Relaxed structures from a DFT study of iPrOH adsorbed on bare Cu(100)

They can include metastable forms and reference structures, such as a clean host or a free molecule. Learned potentials proposed many of the starting structures, and made any amorphous part.

A slab (C3Cu64H8O), relaxed in r2SCAN+rVV10 with the first 32 atoms held:
76
Lattice="10.07 0 0 0 10.07 0 0 0 26" pbc="T T F"
Cu 1.259 1.259 5
Cu 3.776 1.259 5
Cu 6.294 1.259 5
Cu 8.811 1.259 5
Cu 1.259 3.776 5
Cu 3.776 3.776 5
Cu 6.294 3.776 5
Cu 8.811 3.776 5
Cu 1.259 6.294 5
Cu 3.776 6.294 5
Cu 6.294 6.294 5
Cu 8.811 6.294 5
Cu 1.259 8.811 5
Cu 3.776 8.811 5
Cu 6.294 8.811 5
Cu 8.811 8.811 5
Cu 0 0 6.78
Cu 2.518 0 6.78
Cu 5.035 0 6.78
Cu 7.553 0 6.78
Cu 0 2.518 6.78
Cu 2.518 2.518 6.78
Cu 5.035 2.518 6.78
Cu 7.553 2.518 6.78
Cu 0 5.035 6.78
Cu 2.518 5.035 6.78
Cu 5.035 5.035 6.78
Cu 7.553 5.035 6.78
Cu 0 7.553 6.78
Cu 2.518 7.553 6.78
Cu 5.035 7.553 6.78
Cu 7.553 7.553 6.78
Cu 1.259 1.259 8.578
Cu 3.773 1.259 8.569
Cu 6.298 1.259 8.569
Cu 8.812 1.259 8.579
Cu 1.255 3.769 8.566
Cu 3.784 3.786 8.586
Cu 6.288 3.785 8.585
Cu 8.815 3.769 8.566
Cu 1.257 6.294 8.564
Cu 3.788 6.294 8.594
Cu 6.283 6.294 8.594
Cu 8.813 6.294 8.564
Cu 1.254 8.819 8.566
Cu 3.784 8.802 8.586
Cu 6.288 8.802 8.585
Cu 8.815 8.819 8.566
Cu 5.035 0.019 10.314
Cu 0.001 2.521 10.317
Cu 2.521 2.519 10.313
Cu 5.035 2.498 10.313
Cu 7.55 2.52 10.313
Cu 0 5.036 10.31
Cu 2.487 5.028 10.292
Cu 7.585 5.03 10.295
Cu -0.001 7.552 10.31
Cu 2.486 7.56 10.292
Cu 7.583 7.558 10.296
Cu 0 10.068 10.317
Cu 2.521 10.069 10.313
Cu 7.55 10.068 10.313
Cu 5.034 4.982 10.367
Cu 5.032 7.605 10.368
O 5.11 6.288 12.175
H 6.007 6.293 12.543
H 3.17 6.246 12.698
C 4.116 6.273 13.254
H 4.216 4.132 13.418
H 4.111 8.419 13.385
C 4.221 7.556 14.044
C 4.283 5.01 14.064
H 5.25 5 14.574
H 5.186 7.622 14.553
H 3.5 4.944 14.822
H 3.435 7.595 14.801

A slab (C3Cu64H8O), relaxed in r2SCAN+rVV10 with the first 32 atoms held:
76
Lattice="10.07 0 0 0 10.07 0 0 0 26" pbc="T T F"
Cu 1.259 1.259 5
Cu 3.776 1.259 5
Cu 6.294 1.259 5
Cu 8.811 1.259 5
Cu 1.259 3.776 5
Cu 3.776 3.776 5
Cu 6.294 3.776 5
Cu 8.811 3.776 5
Cu 1.259 6.294 5
Cu 3.776 6.294 5
Cu 6.294 6.294 5
Cu 8.811 6.294 5
Cu 1.259 8.811 5
Cu 3.776 8.811 5
Cu 6.294 8.811 5
Cu 8.811 8.811 5
Cu 0 0 6.78
Cu 2.518 0 6.78
Cu 5.035 0 6.78
Cu 7.553 0 6.78
Cu 0 2.518 6.78
Cu 2.518 2.518 6.78
Cu 5.035 2.518 6.78
Cu 7.553 2.518 6.78
Cu 0 5.035 6.78
Cu 2.518 5.035 6.78
Cu 5.035 5.035 6.78
Cu 7.553 5.035 6.78
Cu 0 7.553 6.78
Cu 2.518 7.553 6.78
Cu 5.035 7.553 6.78
Cu 7.553 7.553 6.78
Cu 1.257 1.261 8.574
Cu 3.774 1.259 8.57
Cu 6.297 1.259 8.571
Cu 8.813 1.262 8.575
Cu 1.254 3.772 8.573
Cu 3.77 3.775 8.565
Cu 6.299 3.776 8.565
Cu 8.814 3.775 8.575
Cu 1.258 6.288 8.568
Cu 3.787 6.307 8.592
Cu 6.285 6.308 8.591
Cu 8.811 6.29 8.571
Cu 1.26 8.815 8.569
Cu 3.79 8.799 8.597
Cu 6.284 8.802 8.594
Cu 8.81 8.815 8.571
Cu 2.516 0 10.305
Cu 5.035 0.035 10.307
Cu 7.555 0.003 10.308
Cu 0.001 2.517 10.318
Cu 2.52 2.516 10.314
Cu 5.035 2.522 10.311
Cu 7.55 2.519 10.314
Cu 2.516 5.027 10.304
Cu 5.034 5.002 10.288
Cu 7.547 5.034 10.309
Cu 10.068 5.037 10.313
Cu 2.484 7.549 10.3
Cu 0.001 7.553 10.309
Cu 7.587 7.552 10.307
Cu 0.002 10.068 10.312
Cu 5.047 7.573 10.412
O 5.093 7.293 12.536
H 5.408 6.378 12.583
H 3.023 7.169 12.569
H 3.802 9.51 12.883
C 3.843 7.398 13.277
C 3.727 8.829 13.737
H 3.911 5.366 13.998
H 2.759 8.993 14.214
C 3.828 6.382 14.395
H 4.522 9.071 14.445
H 2.89 6.446 14.948
H 4.652 6.562 15.089

A slab (C3Cu64H8O), relaxed in r2SCAN+rVV10 with the first 32 atoms held:
76
Lattice="10.07 0 0 0 10.07 0 0 0 26" pbc="T T F"
Cu 1.259 1.259 5
Cu 3.776 1.259 5
Cu 6.294 1.259 5
Cu 8.811 1.259 5
Cu 1.259 3.776 5
Cu 3.776 3.776 5
Cu 6.294 3.776 5
Cu 8.811 3.776 5
Cu 1.259 6.294 5
Cu 3.776 6.294 5
Cu 6.294 6.294 5
Cu 8.811 6.294 5
Cu 1.259 8.811 5
Cu 3.776 8.811 5
Cu 6.294 8.811 5
Cu 8.811 8.811 5
Cu 0 0 6.78
Cu 2.518 0 6.78
Cu 5.035 0 6.78
Cu 7.553 0 6.78
Cu 0 2.518 6.78
Cu 2.518 2.518 6.78
Cu 5.035 2.518 6.78
Cu 7.553 2.518 6.78
Cu 0 5.035 6.78
Cu 2.518 5.035 6.78
Cu 5.035 5.035 6.78
Cu 7.553 5.035 6.78
Cu 0 7.553 6.78
Cu 2.518 7.553 6.78
Cu 5.035 7.553 6.78
Cu 7.553 7.553 6.78
Cu 1.256 1.26 8.569
Cu 3.78 1.259 8.571
Cu 6.296 1.262 8.575
Cu 8.809 1.262 8.574
Cu 1.252 3.775 8.565
Cu 3.782 3.776 8.565
Cu 6.296 3.775 8.575
Cu 8.807 3.773 8.574
Cu 1.27 6.307 8.592
Cu 3.768 6.307 8.591
Cu 6.293 6.29 8.571
Cu 8.811 6.288 8.569
Cu 1.273 8.799 8.597
Cu 3.767 8.801 8.594
Cu 6.293 8.815 8.571
Cu 8.812 8.815 8.569
Cu 2.517 0.034 10.305
Cu 5.037 0.003 10.308
Cu 10.068 0.003 10.303
Cu 0.003 2.518 10.313
Cu 2.517 2.522 10.31
Cu 5.032 2.519 10.314
Cu 7.553 2.518 10.318
Cu -0.001 5.029 10.305
Cu 2.516 5.001 10.288
Cu 5.029 5.034 10.309
Cu 7.551 5.038 10.313
Cu 5.07 7.552 10.308
Cu 7.554 7.553 10.309
Cu 10.037 7.551 10.3
Cu 7.553 10.068 10.312
Cu 2.533 7.571 10.412
O 2.552 7.309 12.54
H 2.751 6.362 12.593
H 0.481 7.419 12.571
H 1.514 9.664 12.834
C 1.322 7.569 13.276
C 1.369 9.014 13.703
H 1.162 5.559 14.044
H 0.428 9.296 14.179
C 1.194 6.587 14.417
H 2.191 9.181 14.402
H 0.268 6.77 14.965
H 2.033 6.69 15.108

A slab (C3Cu64H8O), relaxed in r2SCAN+rVV10 with the first 32 atoms held:
76
Lattice="10.07 0 0 0 10.07 0 0 0 26" pbc="T T F"
Cu 1.259 1.259 5
Cu 3.776 1.259 5
Cu 6.294 1.259 5
Cu 8.811 1.259 5
Cu 1.259 3.776 5
Cu 3.776 3.776 5
Cu 6.294 3.776 5
Cu 8.811 3.776 5
Cu 1.259 6.294 5
Cu 3.776 6.294 5
Cu 6.294 6.294 5
Cu 8.811 6.294 5
Cu 1.259 8.811 5
Cu 3.776 8.811 5
Cu 6.294 8.811 5
Cu 8.811 8.811 5
Cu 0 0 6.78
Cu 2.518 0 6.78
Cu 5.035 0 6.78
Cu 7.553 0 6.78
Cu 0 2.518 6.78
Cu 2.518 2.518 6.78
Cu 5.035 2.518 6.78
Cu 7.553 2.518 6.78
Cu 0 5.035 6.78
Cu 2.518 5.035 6.78
Cu 5.035 5.035 6.78
Cu 7.553 5.035 6.78
Cu 0 7.553 6.78
Cu 2.518 7.553 6.78
Cu 5.035 7.553 6.78
Cu 7.553 7.553 6.78
Cu 1.261 1.256 8.574
Cu 3.773 1.254 8.572
Cu 6.291 1.258 8.57
Cu 8.816 1.258 8.569
Cu 1.258 3.774 8.569
Cu 3.779 3.774 8.572
Cu 6.303 3.787 8.595
Cu 8.797 3.789 8.594
Cu 1.259 6.298 8.57
Cu 3.779 6.297 8.573
Cu 6.303 6.28 8.595
Cu 8.8 6.281 8.592
Cu 1.263 8.814 8.575
Cu 3.773 8.814 8.573
Cu 6.289 8.812 8.564
Cu 8.819 8.812 8.564
Cu 2.518 0 10.318
Cu 10.068 0.001 10.313
Cu 0.003 2.518 10.303
Cu 2.517 2.52 10.312
Cu 5.029 2.509 10.303
Cu 7.555 2.483 10.301
Cu 0.027 5.035 10.306
Cu 2.514 5.035 10.31
Cu 4.999 5.033 10.313
Cu 0.001 7.557 10.306
Cu 2.52 7.55 10.313
Cu 5.039 7.559 10.307
Cu 7.556 7.587 10.29
Cu 5.038 10.068 10.313
Cu 7.553 10.065 10.308
Cu 7.571 5.02 10.414
O 7.033 5.247 12.481
H 6.911 6.205 12.565
H 8.236 2.874 12.725
H 9.713 4.916 12.877
H 6.628 2.885 13.477
C 7.656 3.232 13.585
C 7.718 4.738 13.665
C 9.132 5.274 13.735
H 9.149 6.366 13.725
H 8.088 2.789 14.485
H 7.137 5.085 14.528
H 9.624 4.929 14.647

A slab (C3Cu64H8O), relaxed in rev-vdW-DF2 with the first 32 atoms held:
76
Lattice="10.204 0 0 0 10.204 0 0 0 26.3458" pbc="T T F"
Cu 1.276 1.276 5.066
Cu 3.826 1.276 5.066
Cu 6.378 1.276 5.066
Cu 8.928 1.276 5.066
Cu 1.276 3.826 5.066
Cu 3.826 3.826 5.066
Cu 6.378 3.826 5.066
Cu 8.928 3.826 5.066
Cu 1.276 6.378 5.066
Cu 3.826 6.378 5.066
Cu 6.378 6.378 5.066
Cu 8.928 6.378 5.066
Cu 1.276 8.928 5.066
Cu 3.826 8.928 5.066
Cu 6.378 8.928 5.066
Cu 8.928 8.928 5.066
Cu 0 0 6.87
Cu 2.551 0 6.87
Cu 5.102 0 6.87
Cu 7.653 0 6.87
Cu 0 2.551 6.87
Cu 2.551 2.551 6.87
Cu 5.102 2.551 6.87
Cu 7.653 2.551 6.87
Cu 0 5.102 6.87
Cu 2.551 5.102 6.87
Cu 5.102 5.102 6.87
Cu 7.653 5.102 6.87
Cu 0 7.653 6.87
Cu 2.551 7.653 6.87
Cu 5.102 7.653 6.87
Cu 7.653 7.653 6.87
Cu 1.276 1.276 8.688
Cu 3.823 1.276 8.679
Cu 6.381 1.276 8.679
Cu 8.929 1.276 8.687
Cu 1.272 3.82 8.677
Cu 3.833 3.835 8.694
Cu 6.373 3.834 8.693
Cu 8.933 3.819 8.677
Cu 1.274 6.378 8.674
Cu 3.839 6.378 8.702
Cu 6.368 6.378 8.703
Cu 8.931 6.378 8.674
Cu 1.272 8.936 8.677
Cu 3.833 8.921 8.694
Cu 6.373 8.921 8.693
Cu 8.932 8.936 8.677
Cu 5.102 0.019 10.447
Cu 5.102 2.533 10.447
Cu 2.554 2.553 10.447
Cu 7.651 2.553 10.446
Cu 0.001 5.103 10.444
Cu 2.524 5.097 10.427
Cu 7.684 5.097 10.429
Cu 0.001 7.653 10.444
Cu 2.524 7.659 10.427
Cu 7.684 7.658 10.429
Cu 2.554 10.202 10.447
Cu 7.651 10.202 10.446
Cu 0.001 2.553 10.451
Cu 5.1 5.05 10.489
Cu 5.099 7.706 10.489
Cu 0.001 10.202 10.451
O 5.221 6.381 12.352
H 6.143 6.383 12.688
H 3.292 6.372 12.95
C 4.266 6.378 13.471
H 4.329 4.22 13.627
H 4.306 8.536 13.621
C 4.435 5.103 14.275
C 4.421 7.656 14.271
H 5.425 5.07 14.757
H 5.411 7.701 14.753
H 3.671 5.049 15.065
H 3.657 7.704 15.061

A slab (C3Cu64H8O), relaxed in vdW-DF2 with the first 32 atoms held:
76
Lattice="10.6168 0 0 0 10.6168 0 0 0 27.4118" pbc="T T F"
Cu 1.327 1.327 5.271
Cu 3.981 1.327 5.271
Cu 6.636 1.327 5.271
Cu 9.289 1.327 5.271
Cu 1.327 3.981 5.271
Cu 3.981 3.981 5.271
Cu 6.636 3.981 5.271
Cu 9.289 3.981 5.271
Cu 1.327 6.636 5.271
Cu 3.981 6.636 5.271
Cu 6.636 6.636 5.271
Cu 9.289 6.636 5.271
Cu 1.327 9.289 5.271
Cu 3.981 9.289 5.271
Cu 6.636 9.289 5.271
Cu 9.289 9.289 5.271
Cu 0 0 7.148
Cu 2.655 0 7.148
Cu 5.308 0 7.148
Cu 7.963 0 7.148
Cu 0 2.655 7.148
Cu 2.655 2.655 7.148
Cu 5.308 2.655 7.148
Cu 7.963 2.655 7.148
Cu 0 5.308 7.148
Cu 2.655 5.308 7.148
Cu 5.308 5.308 7.148
Cu 7.963 5.308 7.148
Cu 0 7.963 7.148
Cu 2.655 7.963 7.148
Cu 5.308 7.963 7.148
Cu 7.963 7.963 7.148
Cu 1.324 1.331 9.032
Cu 3.976 1.328 9.024
Cu 6.642 1.328 9.025
Cu 9.292 1.33 9.033
Cu 1.324 3.978 9.032
Cu 3.977 3.982 9.028
Cu 6.641 3.982 9.027
Cu 9.293 3.978 9.033
Cu 1.326 6.629 9.023
Cu 9.292 6.63 9.023
Cu 1.324 9.297 9.022
Cu 9.292 9.297 9.023
Cu 3.996 6.647 9.056
Cu 6.623 6.647 9.055
Cu 3.995 9.275 9.053
Cu 6.624 9.277 9.051
Cu 2.652 0.001 10.846
Cu 5.308 0.037 10.841
Cu 5.308 5.264 10.844
Cu 2.612 7.965 10.832
Cu 8.007 7.965 10.837
Cu 7.963 -0.001 10.853
Cu 0 2.655 10.862
Cu 2.655 2.654 10.857
Cu 5.308 2.65 10.855
Cu 7.962 2.654 10.857
Cu 0.001 5.31 10.857
Cu 2.65 5.308 10.851
Cu 7.967 5.31 10.851
Cu 0.001 7.963 10.854
Cu 5.312 7.979 10.938
Cu 0 10.616 10.858
O 5.373 7.673 13.175
H 6.258 7.826 13.55
H 3.42 8.074 13.557
H 4.648 10.231 13.71
C 4.34 8.124 14.146
C 4.606 9.568 14.577
H 4.096 6.119 14.93
H 5.553 9.643 15.121
H 3.808 9.918 15.238
C 4.27 7.128 15.305
H 5.202 7.133 15.878
H 3.454 7.394 15.982
